Simulation summary

| compound | symmetry | case | functional | remark | average distance from the Bi site to its 4 nearest neighbors [Å] |
|---|---|---|---|---|---|
| Mg2Bi2O7 | C2/m, #12 | - | DFT-r2SCAN | - | 2.011 |
| Ba2BiVO6 | Pm | - | DFT-PBEsol | - | 2.116 |
| Ga3AlAs2Bi2 | Cm, #8 | - | DFT-PBEsol | - | 2.710 |
| AgBiCl4 | C2/m, #12 | - | PBE+D3(BJ) | - | 2.731 |
| In2Ga2P3Bi | Cm, #8 | - | DFT-PBEsol | - | 2.741 |
| Al3Bi3N8 | P-6, #174 | at a pressure of 15 GPa | DFT (LDA) | doubtful | 2.070 |